{"formula": "gaseous nitric acid (HNO3)", "case": "O atom (bonded to H and N), isolated molecule", "xc": "r2SCAN+rVV10", "bonded O–H distance [angstrom]": 0.97, "bonded O–N distance [angstrom]": 1.42}
{"formula": "the gas-phase dissociative ionization e⁻ + RuBr2(CO) → RuBr(CO) + Br⁺ + 2 e⁻", "xc": "ωB97M-V//ωB97X-D3(BJ)", "remark": "not checked against measurements; a ground state's spin is unsure", "thermochemical threshold at 0 K [eV]": 14.53}
{"formula": "HF2⁻-induced Ge–Ge cleavage of GeH(OH)2-GeH3 in water (cluster model for Ge)", "case": "3 further explicit waters, etchant at 1 mol/L, associative path", "xc": "ωB97M-V/SMD//B3LYP-D4", "remark": "this method missed its lab check", "E_el(product complex) − E_el(separated reactants) [kJ/mol]": -72.9}
{"formula": "AlN", "sg": "P63mc, No. 186", "case": "perfect a-type screw dislocation in the basal plane, Burgers vector 1/3⟨11-20⟩, line along ⟨11-20⟩, core structure: shuffle set, in the middle of a six-membered ring, dipole array with cores 15 Å apart", "xc": "DFT (r2SCAN)", "remark": "the same calculation in HSE06 missed its lab check", "energy of the highest occupied state above the bulk valence band maximum, for a bulk band gap of 4.91 eV [eV]": 0.28, "energy of the lowest empty state with respect to the top of the bulk valence band, at a bulk energy gap of 4.91 eV [eV]": 4.60}
{"formula": "the gas-phase dissociation HfH(vinyl)3⁻ (rearranged) → HfH(vinyl)2 + C2H3⁻", "xc": "ωB97M-V//ωB97X-D3(BJ)", "remark": "not checked against measurements", "E_diss at 0 K [eV]": 3.33}
{"formula": "aqueous half-reaction [Te(OH)6] + 2 e⁻ ⇌ [TeO2(OH)2]²⁻ + 2 H2O", "xc": "ωB97M-V/SMD//B3LYP-D4 with no outer waters and a literature proton hydration energy", "remark": "this method missed its lab check; the method's mean absolute error on like measurements is 0.49 V", "standard-state reduction potential referenced to SHE [V]": 0.25}
{"formula": "Ru", "sg": "P63/mmc, No. 194", "case": "Mo solute atom at the (0001) surface, unreconstructed, with the B step (close-packed, with a triangular microfacet), on the vicinal (01-19) surface with terraces 10.5 Å wide on average, between A and B steps in turn, one Mo per 8.1 Å of step, with Mo in place of a step-edge Ru atom", "xc": "r2SCAN+rVV10 on rescaled PBEsol geometries", "atomic magnetic moment of molybdenum [Bohr magnetons]": 0.0}
{"formula": "monoclinic HfO2", "sg": "P21/c", "case": "Fe on Hf's site, net spin 5 μB at charge -1 and 4 μB at charge -2", "xc": "hybrid DFT (HSE06)", "remark": "the host also self-traps holes; such energies were too low in their lab check", "vertical emission energy for recombination of a valence band hole with the defect in charge state -2 [eV]": 2.62, "vertical photoionization energy for hole emission from charge state -1 [eV]": 4.50}
{"formula": "the reaction CH3N* → CH3* + N* on Si-terminated tetragonal MoSi2(112)", "xc": "optB88-vdW//rev-vdW-DF2", "remark": "not checked against measurements; the surface itself rearranges", "reaction energy at infinite separation of the adsorbed species [eV]": -0.75}
{"formula": "Y-doped wurtzite AlN with Y on 33.3% of cation sites", "case": "(0001) film at -2% biaxial strain, one quasi-random Al32Y16N48 cell, single domain", "xc": "r2SCAN+rVV10", "remark": "not checked against measurements", "elastic constant C11 [GPa]": 260, "elastic constant C12 [GPa]": 139, "elastic constant C13 [GPa]": 132, "elastic constant C33 [GPa]": 257, "elastic constant C44 [GPa]": 59}
{"formula": "the transition state of the gas-phase reaction MoOF4 + SiF(OH)(OSiH3)2 → Mo(OSiF(OSiH3)2)(OH)F4", "case": "singlet path; second reactant: a molecular model of a silanol beside a fluoride; surface modeled: silica", "xc": "ωB97X-D3(BJ)", "magnitude of the imaginary vibrational frequency [cm⁻¹]": 1377, "sum of Hirshfeld atomic charges Σq over the fragment from reactant 1 [e]": 0.07}
{"formula": "amorphous Si3N4 with 4.3×10¹⁴ cm⁻² NH2 and 4.3×10¹⁴ cm⁻² NH", "case": "reaction N-H* + WCl5 → N-WCl4* + HCl at a full inhibitor layer of acetylacetone (enol) (bound by Hacac + NH2* → C5H7O2* + NH3; 3.4 per nm²), 1.16 nm² cell", "xc": "HSE06-D3(BJ)//r2SCAN+rVV10", "remark": "not checked against measurements; a structure isn't fully relaxed; from a constrained structure, not a true saddle; its edge-sharing tetrahedra may be unusually reactive; one patch of a glass that a learned potential made; other bonds change too; the slab has a lower form", "apparent activation energy relative to the separated reactants [eV]": 2.81, "activation barrier from the adsorbed state [eV]": 4.47, "shift of the transition-state energy by the inhibitor, inhibited less uninhibited surface, each at its best site [eV]": 4.58}
{"formula": "ZrO2 in the polar orthorhombic phase (space group Pca2_1, No. 29) with uncompensated V_O on 6.25% of O sites", "case": "stress-free, Zr32O60 cell", "xc": "hybrid DFT (HSE06)", "remark": "not checked against measurements", "mean static dielectric constant at fixed strain": 24.6, "one third of the trace of the optical dielectric tensor": 5.47, "long-axis (a) static dielectric constant, strain-clamped": 21.5, "strain-clamped static dielectric constant ε_bb": 26.0, "ε_c at fixed strain (static, polar axis)": 26.4}
{"formula": "zinc-blende GaAs", "case": "Zn-for-Ga substitution", "xc": "r2SCAN with HSE06 band edges", "remark": "this method missed its lab check", "highest thermodynamically stable charge state [e]": 0.00, "lower end of the stable charge-state range [e]": -1}
{"formula": "Si(100)-(2×1), with one Cl on each dimer atom", "case": "reaction Cl* + SiHCl3 → H* + SiCl4, 1.18 nm² cell", "xc": "ωB97M-V//r2SCAN+rVV10", "remark": "r2SCAN+rVV10 missed its lab check on barriers", "activation barrier from the adsorbed state [eV]": 2.07, "apparent activation energy relative to the separated reactants [eV]": 1.77}
{"formula": "bare MgO(100)", "case": "Zr atom (bonded to 3 N and 5 C, and to O of the surface) of intact adsorbed ZrCp(NMe2)3, coverage 0.71 per nm²", "xc": "PBEsol ΔSCF on r2SCAN+rVV10 geometries", "remark": "its lab check passed, but had no case like this; its calibration, in a metal, may not carry over; a bond of the surface opens; less sure for a transition metal in a compound", "binding energy E_b of the zirconium 3d5/2 level with respect to the vacuum level of the surface without adsorbates (calibrated to one measured line) [eV]": 185.30}
{"formula": "transfer of one hydrogen atom from HCOOH* to the surface, leaving HCOO*, on Mo(110) initially covered with 2.3 Cp rings/nm²", "case": "1.75 nm² cell", "xc": "optB88-vdW//rev-vdW-DF2", "remark": "not checked against measurements", "reaction energy at infinite separation of the adsorbed species [eV]": -1.30}
{"formula": "Ge dangling bond with two Ge and one O back bonds near the Ge(001)/Al2O3 interface", "case": "0.3 Å into the Ge from interface 2, the lower (001) face of Ge against Al2O3, total charge 0, reaction: Ge• + H2 → Ge-H + H", "xc": "DFT (r2SCAN)", "remark": "one path at one site in one model; the released atom ends up bonded, not free; an end point may not be fully relaxed; not checked against measurements", "final-state energy relative to the isolated neutral dangling bond and gas-phase H2 [eV]": 0.58, "ΔE_rxn (separated reactants → separated products) [eV]": 1.76}
{"formula": "dissociation of adsorbed C2H2 into adsorbed CHC and H on the Al/Co-terminated CoAl(110) surface", "xc": "rev-vdW-DF2", "remark": "not checked against measurements", "reaction energy at infinite separation of the adsorbed species [eV]": 0.25}
{"formula": "the reactant complex of the gas-phase ligand exchange RuCl4 + SiH3N(CH3)2 → Ru(N(CH3)2)Cl3 + SiH3Cl", "case": "singlet", "xc": "ωB97X-D3(BJ)", "sum of Hirshfeld atomic charges Σq over the fragment from reactant 1 [e]": -0.11, "magnitude of the net spin population on the first reactant's atoms": 0.00}
{"formula": "COS on 2×1-reconstructed Si0.5Ge0.5(100) with both atoms of each dimer capped by one H", "case": "coverage 0.82 per nm², intact", "xc": "RPBE-D3//r2SCAN+rVV10", "remark": "not checked against measurements; one random arrangement of the alloy", "adsorption energy, negative when adsorption is favourable [eV]": -0.21}
{"formula": "an isolated pair of neutral Be and Si atoms", "case": "lowest electronic state found, spin-unrestricted", "xc": "scalar-relativistic CCSD(T)", "remark": "unlike r2SCAN's", "excess of α over β electrons at an interatomic distance of 1.2 Å": 0.00}
{"formula": "an isolated pair of neutral Fe and In atoms", "case": "lowest electronic state found, head-on collision, by centre-of-mass energy", "xc": "scalar-relativistic ωB97M-V", "remark": "not checked against measurements", "closest-approach distance at 1 eV [angstrom]": 2.032, "closest-approach distance at 3 eV [angstrom]": 1.883, "closest-approach distance at 10 eV [angstrom]": 1.643, "closest-approach distance at 30 eV [angstrom]": 1.387, "closest-approach distance at 100 eV [angstrom]": 1.100, "closest-approach distance at 300 eV [angstrom]": 0.843}
{"formula": "gas-phase dissociative electron attachment e⁻ + Ga(acac) → Ga⁻ + acac", "case": "acac: acetylacetonato", "xc": "r2SCAN-D4//ωB97X-D3(BJ)", "remark": "not checked against measurements; an atom's spin-orbit lowering may be too small", "thermochemical threshold at 0 K [eV]": 3.90}
{"formula": "Pt5AgSi", "sg": "P4/mmm, No. 123", "case": "averaged over orientations, single crystal with fully diffuse surfaces", "xc": "r2SCAN + a Boltzmann size-effect model", "remark": "not checked against measurements; its bulk resistivity comes from a calculation that missed its lab check", "square-wire resistivity at 295 K and 5 nm linewidth [uOhm cm]": 30.8, "square-wire resistivity at 295 K and 10 nm linewidth [uOhm cm]": 22.1, "square-wire resistivity at 295 K and 20 nm linewidth [uOhm cm]": 17.6, "square-wire resistivity at 295 K and 50 nm linewidth [uOhm cm]": 14.9}
{"formula": "one Ne atom on free-standing monolayer h-BN with a six-atom hole (one ring) whose 6 rim atoms each carry one H", "xc": "r2SCAN+rVV10", "ZPE corr. at the pass-through TS vs. free gas [eV]": 0.029}
{"formula": "single gas-phase pair of neutral Zn and Au atoms", "case": "lowest electronic state found, head-on collision, by centre-of-mass energy", "xc": "scalar-relativistic MP2", "remark": "not checked against measurements", "closest-approach distance at 1 eV [angstrom]": 1.901, "closest-approach distance at 3 eV [angstrom]": 1.796, "closest-approach distance at 10 eV [angstrom]": 1.611, "closest-approach distance at 30 eV [angstrom]": 1.396, "closest-approach distance at 100 eV [angstrom]": 1.139}
{"formula": "CoGa3", "sg": "P42/mnm", "case": "r2SCAN structure", "xc": "hybrid DFT (HSE06)", "v_F (Fermi-surface average) [×10⁵ m/s]": 6.02}
{"formula": "amorphous In-Zn oxide (In:Zn = 1:1)", "case": "O atom (neighbours Zn at 1.92 Å (which has 4 O), Zn at 1.95 Å (4 O), Zn at 1.97 Å (3 O), In at 2.28 Å (6 O); 3.37 Å from the defect) at an O vacancy (charge +1; the missing O was bonded to 1 In and 2 Zn; nearest metals Zn at 1.7 Å, Zn at 2.0 Å, In at 2.4 Å, In at 3.4 Å and Zn at 3.6 Å)", "xc": "LAK on r2SCAN geometries", "remark": "a learned potential made the glass; the structure isn't a minimum in HSE06; it may ionize in a larger cell; this form is never the stable one in HSE06", "atomic s spin population ρ_s in the PAW sphere [electrons]": 0.005, "spin-up minus spin-down p occupancy of the atom's PAW sphere [electrons]": 0.050}
{"formula": "Al3Zr", "sg": "I4/mmm, No. 139", "case": "Zr_Al-V_Al pair, D023 structure", "xc": "DFT (r2SCAN)", "remark": "this method missed its lab check on diffusion in compounds; may not be converged with the cell's size", "migration energy E_m (∥ c) [eV]": 2.41, "activation energy for diffusion along c (formation + migration), stoichiometric crystal at 300 °C [eV]": 5.50}
{"formula": "oxygen interstitial (O_i) in amorphous In-Ga oxide with In:Ga = 2:1", "case": "at a site where it rests at charge 0 as a peroxide ion, with O bonded to Ga at 1.86 Å, In at 2.17 Å, and O bonded to In at 2.22 Å, In at 2.52 Å", "xc": "DD-PBE0", "remark": "a learned potential made the glass; not checked against measurements, and a related check on crystals missed; a single hole may be bound too weakly; one site in one model; includes a lasting rearrangement of the glass; a lower form of another sort isn't counted", "effective U parameter (correlation energy) [eV]": -1.33}
{"formula": "amorphous InGaZnO4 quenched at 3 K/ps", "case": "O atom (bonded to 2 In and 1 Ga; 3.15 Å from the defect) at an O vacancy (charge 0; the missing O was bonded to 1 In and 2 Ga; nearest metals Ga at 1.5 Å, Ga at 1.7 Å, In at 2.4 Å, In at 3.2 Å and Ga at 3.6 Å)", "xc": "DFT (r2SCAN)", "remark": "such values missed their lab check; a learned potential made the glass", "¹⁷O quadrupolar coupling constant C_Q [MHz]": 5.47, "η (EFG)": 0.39}